Bi8In7Hf in Imm2, middle pair; PBEsol; density of states within about 0.4 eV of the Fermi level 0.444 states/eV per atom
HgCd4SeTe4 in Cm, (010) slab, 9.1 Å film; HSE06; calculated smallest direct gap 1.897 eV